DFT results

[DFT (PBEsol)] polar orthorhombic HfO2 with both Si substitution (6.25% of cation sites) and uncompensated O-site vacancies (1.56% of O sites), stress-free, one quasi-random Hf30Si2O63 cell, uniform polarization reversal with the polar and spacer layers swapping roles (remark: not checked against measurements): energy of the reversed state relative to the start, with the dopants left in place = 24.6 meV per formula unit, spontaneous polarization (half the charge switched along c) = 42.9 μC/cm²
[r2SCAN meta-GGA] ZrO2 (polar orthorhombic, No. 29) doped with Sc and Nb on 6.25% and 6.25% of the cation sites respectively, stress-free, one quasi-random Zr28Sc2Nb2O64 cell, uniform polarization reversal with the polar and spacer layers swapping roles (remark: not checked against measurements): energy of the reversed state relative to the start, with the dopants left in place = 1.4 meV per formula unit, spontaneous polarization (half the charge switched along c) = 51.8 μC/cm²
[r2SCAN meta-GGA] Ce-doped polar orthorhombic Hf0.5Zr0.5O2 (Pca2₁) with Ce on 3.12% of cation sites, stress-free, one quasi-random Zr16Hf15CeO64 cell, uniform polarization reversal with the polar and spacer layers swapping roles (remark: not checked against measurements): energy of the reversed state relative to the start, with the dopants left in place = -0.5 meV per formula unit, spontaneous polarization (half the charge switched along c) = 50.7 μC/cm²
[DFT-LDA] Ce-doped polar orthorhombic (Pca2_1) HfO2 with Ce on 6.25% of cation sites, the dopants filling adjacent cation planes normal to the polar phase's c axis in turn, stress-free, Hf30Ce2O64 cell, uniform polarization reversal with the polar and spacer layers swapping roles (remark: not checked against measurements): energy of the reversed state relative to the start, with the dopants left in place = -1.0 meV per formula unit, spontaneous polarization (half the charge switched along c) = 54.0 μC/cm²